DFT results

FeRu3Ga12 in Amm2, no. 38
functional: DFT-r2SCAN
frequency of the lowest Γ-point optical mode (negative values denote imaginary frequencies): 66.68 1/cm

CaMgSc4In6 in C2/m, no. 12
functional: DFT-HSE06
ΔEf: -0.38 eV/atom

ZnP2 in Pna21, no. 33
functional: vdW-DF-C09
effective mass of electrons: 0.49 m_0

Ba4SeS2Te in Pmmm, no. 47
functional: DFT-HSE06
computed energy band gap: 2.67 eV